Computed values

1. antipolar Pbca phase of Hf0.5Zr0.5O2 with Sr substituted on 3.12% of the cation sites and 1.56% of the O sites vacant for charge compensation, 0% biaxial strain relative to the polar phase's (001) plane, lowest-energy orientation for this phase, one Zr16Hf15SrO63 SQS cell: r2SCAN+rVV10 O effective coordination number 3.4, average length of bonds to O 2.140 Å
2. a 6-atom W cluster on bare hexagonal La2O3(0001): r2SCAN+rVV10 (remark: this method missed its lab check; reactions weren't searched for, so a lower one may exist) energy of the surface-bond-breaking configuration relative to the lowest-energy intact configuration -0.08 eV
3. a-InZnO (In:Zn = 1:2), O atom (bonded to 1 In and 3 Zn; 2.78 Å from the defect) at an O vacancy holding two H (charge +2; as one H on metal and a hydroxyl; the missing O was bonded to 2 In and 2 Zn; nearest metals In at 2.1 Å, Zn at 2.1 Å, Zn at 2.4 Å, In at 2.8 Å and Zn at 3.0 Å): r²SCAN (remark: such values missed their lab check; a learned potential made the glass) C_Q (e²qQ/h) of ¹⁷O -1.32 MHz, electric-field-gradient (EFG) asymmetry η 0.40
4. ZrSSe/ZrS2 heterobilayer (ZrSSe on top, ordered Se-Zr-S from the bottom) under interlayer sliding from AbC AcB to AbC BaC stacking, site letters run upward, cations lowercase and anions uppercase, layers constrained to equal in-plane lattice constants: LDA (remark: not checked against measurements) lattice constant 3.631 Å, change in electrostatic potential difference across the slab (vacuum above minus vacuum below) -188.2 mV, reversible 2D polarisation P_⊥ (half the absolute change in perpendicular dipole moment per unit area) 0.833 pC/m, sliding barrier out of AbC AcB stacking 13.86 meV per unit cell, sliding energy barrier per unit area, starting from AbC AcB stacking 1.214 meV Å⁻², sliding barrier out of AbC BaC stacking 9.51 meV per unit cell
5. quartz (silica) [P3221, No. 154], copper at an interstitial site adjacent to germanium on the silicon site, most stable configuration of each charge state: r²SCAN (remark: not checked against measurements) double donor level (2+/+) above E_v 0.71 eV, pressure coefficient of ε(+2/+1) − E_V 46 meV/GPa, pressure coefficient of the (+2/+1) transition level relative to the conduction band, as depth below the CBM 47 meV/GPa
6. monoclinic hafnium oxide, nitrogen on the oxygen site adjacent to indium on the hafnium site, charge +3, spin 1/2, on the O site with 3 Hf at a mean 2.08 Å, about C1 symmetry, nucleus: Hf with 6 O at 2.06 to 2.16 Å and 1 N at 2.43 Å, 2.43 Å from the atom with the most spin: r2SCAN on HSE06 geometries (remark: the isotropic part lacks core polarization) isotropic hyperfine coupling constant of ¹⁷⁷Hf -9.40 MHz, ¹⁷⁷Hf anisotropic hyperfine parameter b (A∥ = a + 2b) -0.87 MHz
7. the reaction CH3C(CH)OH* → CH3C(CH)O* + H* on Ir(100): rev-vdW-DF2 (remark: this method missed its lab check) E_a from the adsorbed reactant 0.44 eV
8. a-InGaO (In:Ga = 1:5), O atom (bonded to 1 In and 2 Ga; 2.41 Å from the defect) at interstitial H (charge -1; as H on metal; nearest metals Ga at 1.5 Å, Ga at 2.2 Å, Ga at 2.6 Å, Ga at 3.2 Å and Ga at 3.3 Å): LAK on r2SCAN geometries (remark: such values missed their lab check; a learned potential made the glass; usually not the lowest form at this charge; the sign means little, as η is near 1) C_Q (e²qQ/h) of ¹⁷O 5.46 MHz
9. hexagonal tungsten carbide (WC) [P-6m2, No. 187], WC-type, uniform triaxial tension: r²SCAN negative pressure −P at an average linear strain of 0.8% 9.17 GPa, negative pressure −P at an average linear strain of 2% 21.1 GPa, negative pressure −P at an average linear strain of 4% 36.9 GPa, negative pressure −P at an average linear strain of 6% 48.4 GPa, negative pressure −P at an average linear strain of 8% 56.5 GPa, negative pressure −P at an average linear strain of 10% 61.8 GPa
10. 4H-SiC [P63mc], Ag on Si's site, 4H polytype, charge 0, spin 3/2, on the hexagonal site of Si, about C3v symmetry: HSE N↑ − N↓ summed over all Ag atoms 0.46 electrons, N↑ − N↓ summed over all C atoms 2.34 electrons, N↑ − N↓ summed over all Si atoms 0.20 electrons
11. cubic cobalt aluminide (CoAl) [Pm-3m, No. 221], argon at an interstitial site, lowest-energy site, Ar coordinated by 2 Co and 4 Al: r²SCAN (remark: run without spin, though r2SCAN would give the crystal moments) lowest of the three local vibrational mode energies of Ar (host atoms fixed) 40 meV, Ar vibrational energy ħω (middle of three modes, frozen host lattice) 41 meV, ħω_max of the three Ar modes (fixed host) 54 meV
12. SiBr2N(CH3)2* dissociation to SiBrN(CH3)2* and Br* on C54-phase TiSi2(131) with mixed Si/Ti termination (indexed with a < b < c): rev-vdW-DF2 (remark: this method missed its lab check; a bond is so stretched that an adsorbate may be little more than its pieces; the path may not begin at the reactant's pose) E_a from the adsorbed reactant 0.01 eV